Task: estimate the r2SCAN on r2SCAN+rVV10 geometries result for a surface Si atom (bonded to O and 2 C, and to O of the adsorbate; 1.3 Å below the adsorbate-free surface's top heavy atom) beside reacted HCOOH (turned into C2H5O2 (with CH3 from the slab, on Si)) on α-cristobalite SiO2(101) with 2.4 OSiMe3 and 2.4 OH per nm² (coverage 0.61 per nm²) (remark: one of several forms of this termination; other products may be lower).
Answer: Bader charge on Si in the ground state 3.01 e and Bader charge of Si with the core hole (hole charge included) 2.60 e

Q: What does scalar-relativistic LDA give for an isolated neutral Be–Se atom pair (zero of energy at infinitely separated atoms, lowest electronic state obtained) (remark: not checked against measurements)?
A: The potential energy of interaction with the atoms 0.8 Å apart is 66.18 eV, the potential energy of interaction with the atoms 0.9 Å apart is 42.88 eV, the potential energy of interaction with the atoms 1 Å apart is 27.65 eV, the potential energy of interaction with the atoms 1.1 Å apart is 16.98 eV, the potential energy of interaction with the atoms 1.2 Å apart is 9.406 eV and the potential energy of interaction with the atoms 1.3 Å apart is 4.162 eV.

Q: What does r2SCAN+rVV10//rev-vdW-DF2 give for the reaction 3 RhH(PF3)4(g) + 4 SiH4(g) → Rh3Si4(s) + 12 PF3(g) + 19/2 H2(g) (remark: this method missed its lab check, putting depositions too far uphill)?
A: The ΔE_elec of reaction is 2.46 eV, the ΔG_rxn (200 °C, each gas at 1 bar) is -8.03 eV, the ΔG_rxn (300 °C, each gas at 1 bar) is -10.00 eV and the ΔG_rxn (400 °C, each gas at 1 bar) is -11.95 eV.

Task: estimate the r²SCAN result for the C–vacancy complex (C_N–V_O) in sinoite (disilicon dinitride oxide) (q = +1) (remark: such values missed their lab check).
Answer: initial-state N 1s core-level shift ΔE_B with respect to the perfect crystal for the atom at 3.8 Å from the defect centre 1.71 eV, initial-state O 1s core-level shift ΔE_B with respect to the perfect crystal for the atom at 3.9 Å from the defect centre 0.23 eV, initial-state O 1s core-level shift ΔE_B with respect to the perfect crystal for the atom at 4.0 Å from the defect centre 0.20 eV, initial-state N 1s core-level shift ΔE_B with respect to the perfect crystal for the atom at 4.0 Å from the defect centre 1.59 eV and initial-state N 1s core-level shift ΔE_B with respect to the perfect crystal for the atom at 4.1 Å from the defect centre 1.59 eV

Q: What does DD-RSH-CAM give for an Y-on-Si substitution (Y_Si) in zinc-blende Ge0.5Si0.5 (remark: not converged with the cell's size; a charge may not be stable; this method missed its lab check on levels)?
A: The zero-phonon line energy E_ZPL for capture of an electron by the defect with charge 0 is 0.69 eV, the relaxation energy for electron capture in charge state 0 is 0.30 eV, the mean phonon energy ħω for electron capture at q = 0 is 17 meV, the lower limit on the Huang–Rhys factor for electron capture by a center of charge 0 is 17.6, the classical NMP barrier (e⁻ capture, initial charge state 0) is 0.13 eV and the emission peak energy for radiative electron capture in charge state 0 is 0.39 eV.

Q: What does LDA give for a parallel bilayer of H-MoTe2 sliding from AbA BcB to AbA CaC stacking (under a vertical pressure of 1 GPa, sites lettered from the bottom, anions in capitals) (remark: the same calculation in r2SCAN+rVV10 missed its lab check)?
A: The domain wall width w_shear (FK model) is 2.56 nm.

Q: What does r²SCAN give for a S-on-O substitution (S_O) in ordered Hf0.5Zr0.5O2 [Pc] (ordered alloy, lowest-energy configuration for each charge state) (remark: the supercell may bias an open shell's anisotropy; not checked against measurements)?
A: The algebraically smallest eigenvalue of P_ij, the elastic dipole tensor, in the -1 charge state with E_F at the valence-band edge (positive if the crystal expands) is 5.8 eV, the median eigenvalue of P_ij for q = -1 and E_F = E_v (positive = lattice expansion) is 16.7 eV and the highest principal component of the elastic dipole tensor, P_max (charge state -1, Fermi level at the valence band maximum, positive for expansion of the host) is 24.9 eV.

Task: estimate the HSE06 ΔSCF on r2SCAN+rVV10 geometries result for a surface Si atom (bonded to H and 2 Si, and to Sn of the adsorbate; 1.5 Å below the adsorbate-free surface's top heavy atom) beside reacted Sn(NMe2)4 (split into C6H19N3Sn (with H from the slab, on Si) and C2H6N (on Si)) on Si(100)-(2×1), with one OH and one H on each dimer, and every OH on the same side of the row (coverage 0.85 per nm²) (remark: its lab check passed, but had no case like this; other products may be lower).
Answer: silicon 2p3/2 ionisation energy referred to the adsorbate-free surface's vacuum level after calibration against a single measured line 104.47 eV and Si 2p3/2 chemical shift referenced to the substrate's own Si 2p3/2 line 0.79 eV

Q: What does r²SCAN give for H at a vacancy trap on the Al sublattice of nickel monoaluminide [Pm-3m] (H coordinated by 2 Ni and 2 Al, one Ni atom displaced from its own site onto the Al sublattice)?
A: The closest H-Ni contact is 1.59 Å, the closest H-Al contact is 2.01 Å and the off-center displacement of H from the vacancy at the nearest ideal Ni site is 1.39 Å.

Task: estimate the HSE06 on r2SCAN geometries result for an O atom (bonded to 3 In and 1 Zn; 3.17 Å from the defect) at an O vacancy (charge 0; the missing O was bonded to 1 In and 2 Ga; nearest metals Ga at 1.9 Å, In at 2.2 Å, Ga at 3.0 Å, In at 3.0 Å and Zn at 3.5 Å) in amorphous InGaZnO4 (a-InGaZnO4) (remark: such values missed their lab check; a learned potential made the glass; includes a lasting rearrangement of the glass).
Answer: ¹⁷O quadrupole coupling C_Q (eQV_zz/h) -2.39 MHz

Task: estimate the r2SCAN ΔSCF on r2SCAN+rVV10 geometries result for a C atom (bonded to H and 2 C; one of 5 alike) of intact adsorbed aniline on Mo(110) with half a monolayer of O adsorbed at three-fold hollows in a (2×1) pattern (adsorbate coverage of 0.89 per nm²) (remark: not checked against measurements).
Answer: C 1s binding energy plus the adsorbate-free surface's work function, relative to the binding energy of C bonded to H and 2 C in aniline vapor with heavy neighbors 1.39 and 1.39 Å away -0.55 eV, initial-state part of the C 1s shift (relative to C bonded to H and 2 C in gaseous aniline, 1.39 and 1.39 Å from its heavy neighbours, after adding the adsorbate-free surface's work function) 1.38 eV and final-state (screening) part of the C 1s shift (relative to C bonded to H and 2 C in gaseous aniline, 1.39 and 1.39 Å from its heavy neighbours, after adding the adsorbate-free surface's work function) -1.93 eV

Q: What does harmonic transition-state theory on rev-vdW-DF2 give for the elementary step COOH* + * → CO2* + H* on C54-TiSi2(111) with Si termination (remark: this method missed its lab check on barriers)?
A: The log10 k_fwd (s⁻¹) at 200 °C is 6.3, the log10 k_fwd (s⁻¹) at 300 °C is 7.5, the log10 k_fwd (s⁻¹) at 400 °C is 8.4 and the log10 of the site-normalized backward rate constant in s⁻¹ at unit coverages, 300 °C is 2.4.